Rh2CuTi3 (space group Cmmm), on the lattice of Rh2CuAl3 by r2SCAN -> calculated band gap 0.0 eV